Calculated properties

C18H42O2OsP2 [P-1, triclinic] by r²SCAN+rVV10 -> EFG tensor eigenvalue Vzz for P -7.18 ×10²¹ V/m², η of the EFG at P 0.06, EFG tensor eigenvalue Vzz for O -9.45 ×10²¹ V/m², η of the EFG at O 0.09, magnitude of e²qQ/h at the O site 5.85 MHz, highest nuclear quadrupole resonance frequency of oxygen 1.75 MHz
Sc3Ti2TaN6 [C2/m, monoclinic] by r²SCAN -> EFG tensor eigenvalue Vzz for Ti -0.97 ×10²¹ V/m², η of the EFG at Ti 0.11, magnitude of e²qQ/h at the Ti site 5.81 MHz, highest nuclear quadrupole resonance frequency of titanium 1.24 MHz, EFG tensor eigenvalue Vzz for Ta -1.88 ×10²¹ V/m², η of the EFG at Ta 0.06